Computed values

V_O near the orthorhombic HfO$_{2}$(100)/amorphous Al$_{2}$O$_{3}$ interface, 0.1 Å into the amorphous Al2O3 from interface 2, at a site bonded to 2 Al + 2 Hf / r2SCAN (remark: one site in one model; a metastable level in HSE06; a lower structure may be missing; the same calculation in HSE06 missed its lab check) / trap level E$_{t}$(+2/+1) referenced to E$_{V}$ of orthorhombic HfO$_{2}$: 3.58 eV
an O vacancy with added 2 H near the interface of orthorhombic HfO2(100) on amorphous SiO2, 0.7 Å into the orthorhombic HfO2 from interface 1 / TASK (remark: one site in one model; one charge is only metastable; the same calculation in HSE06 missed its lab check) / trap level E$_{t}$(-1/-2) referenced to E$_{V}$ of orthorhombic HfO$_{2}$: 6.02 eV